crystal  space group  system  functional  remark  result  expt.
FeNi3  I4/mmm  -  DFT-r2SCAN  not the ground state; doubtful  DOS within ~0.4 eV of E_F 0.948 states/eV per atom; degree of spin polarisation around E_F -22.11 %; maximum local spin moment 3.280 Bohr magnetons; local orbital moment on the most magnetic species 0.049 Bohr magnetons  FeNi3 (Cu3Au type, Pm-3m): ordered moment = 2.97 μB (for Fe, ordered, neutron diffraction)
Li6Si  R-3m  -  DFT-HSE06  -  atomic volume 16.5 Å³ per atom  -
In4Al3PAs6  R3m  -  r2SCAN-L  -  hole conductivity effective mass (directional harmonic mean) 0.171 mₑ  -
HgCd2SnS4  Cmmm  in the unit cell of HgPb2SnS4  DFT-PBEsol  -  DOS within ~0.2 eV of E_F 0.218 states/eV per atom  -